DFT results

At the r2SCAN level, RhSe2Ti6 (P-62m) shows a real part of the dielectric function at 633 nm of -4.9 and an imaginary part of the dielectric function at 633 nm of 28.